Formula & Symmetry & Case & Theory & Result \\
\hline
ThTi2O6 & C2/c & -1% uniaxial strain along [010] & r2SCAN & min. optical phonon freq. at Γ (imag. as negative) 79.24 cm^-1; average high-frequency dielectric constant 5.245; long-wavelength index of refraction (isotropic average) 2.290 \\
wurtzite GaN & P63mc & +2.4% biaxial strain in the (10-10) plane, other dimensions held & PBE & min. optical phonon freq. at Γ (imag. as negative) 137.1 cm^-1 \\
Hg$_2$GaAlO$_4$ & P-3m1, No. 164 & - & PBE & min. optical phonon freq. at Γ (imag. as negative) -86.09 cm^-1 \\
AuZn$_2$ & I4/mmm, No. 139 & - & PET-MAD-S 1.6 (machine-learned potential) & min. optical phonon freq. at Γ (imag. as negative) 107.1 cm^-1 \\
MgGeN$_2$ & R3m, No. 160 & - & r2SCAN & min. optical phonon freq. at Γ (imag. as negative) 164.6 cm^-1 \\
Al$_3$GaO$_6$ & Cm, No. 8 & +3% biaxial strain in the (010) plane & r2SCAN & min. optical phonon freq. at Γ (imag. as negative) 157.4 cm^-1 \\
PtCu & P4/mmm, No. 123 & at 9 GPa & PBEsol & min. optical phonon freq. at Γ (imag. as negative) 187.0 cm^-1 \\
Sc$_2$InGaS$_6$ & R3, No. 146 & - & PBEsol & min. optical phonon freq. at Γ (imag. as negative) 77.69 cm^-1 \\
CdS & P6$_3$mc, No. 186 & on the lattice of CdSe & PBE+D3 & min. optical phonon freq. at Γ (imag. as negative) 48.21 cm^-1 \\
CdHgSe$_2$ & P3m1, No. 156 & - & LDA & min. optical phonon freq. at Γ (imag. as negative) 22.39 cm^-1 \\
Sr2TiNbO6 & P4/mmm & -1.5% biaxial strain in the (001) plane & r2SCAN & min. optical phonon freq. at Γ (imag. as negative) -110.9 cm^-1 \\
fluorite-type LuH$_2$ & Fm-3m, No. 225 & -0.75% biaxial strain in the (110) plane & PBEsol & min. optical phonon freq. at Γ (imag. as negative) 1001 cm^-1 \\
Cs2PtCl4 & P4/mmm & - & PBEsol & min. optical phonon freq. at Γ (imag. as negative) 52.92 cm^-1 \\
HfGe2SiO8 & C2 & - & MACE-MPA-0 (machine-learned potential) & min. optical phonon freq. at Γ (imag. as negative) 50.11 cm^-1 \\
InGaAl2O6 (indium gallium aluminum oxide) & R3, No. 146 & - & SevenNet-0 (machine-learned potential) & min. optical phonon freq. at Γ (imag. as negative) 140.0 cm^-1 \\
hcp Cu & P6$_3$/mmc, No. 194 & - & revPBE & min. optical phonon freq. at Γ (imag. as negative) 101.0 cm^-1 \\